DFT results

* cubic W (tungsten) [Pm-3n, cubic], Cl–vacancy complex, the lowest of the inequivalent W sites, vacancies in equilibrium, under 1 bar of Cl2, if no compound forms: DFT (r2SCAN) (remark: not checked against measurements) log10 of the solubility in Cl atoms per host atom (100 °C) -65.9, log10 of the solubility in Cl atoms per host atom (400 °C) -38.3, log10 of the solubility in Cl atoms per host atom (800 °C) -25.5
* hexagonal BN (boron nitride) [P63/mmc, hexagonal], layered hexagonal structure, in shear on (0001) along [1-100], other stresses relaxed: r2SCAN+rVV10 strain energy (at 1.4% shear strain) 0.0 meV/atom, strain energy (at 3.5% shear strain) 0.2 meV/atom, strain energy (at 5.2% shear strain) 0.4 meV/atom, strain energy (at 6.1% shear strain) 0.6 meV/atom, strain energy (at 7% shear strain) 0.7 meV/atom, strain energy (at 8.2% shear strain) 1.0 meV/atom
* a-InZnO (In:Zn = 1:5), Zn atom (bonded to 4 O; 3.32 Å from the defect) at an O vacancy (charge +2; the missing O was bonded to 4 Zn; nearest metals Zn at 1.9 Å, Zn at 2.2 Å, Zn at 2.5 Å, Zn at 2.5 Å and Zn at 3.3 Å): DFT (r2SCAN) (remark: such values missed their lab check; a learned potential made the glass) quadrupole coupling C_Q of ⁶⁷Zn -7.5 MHz, field-gradient asymmetry η 0.35
* a-GaZnO (Ga:Zn = 5:1), O atom (bonded to 3 Ga; 2.64 Å from the defect) at an O vacancy (charge +2; the missing O was bonded to 3 Ga; nearest metals Ga at 2.1 Å, Ga at 2.6 Å, Ga at 2.7 Å, Ga at 2.9 Å and Ga at 3.8 Å): HSE06 on r2SCAN geometries (remark: such values missed their lab check; a learned potential made the glass; includes a lasting rearrangement of the glass) quadrupole coupling C_Q of ¹⁷O 5.19 MHz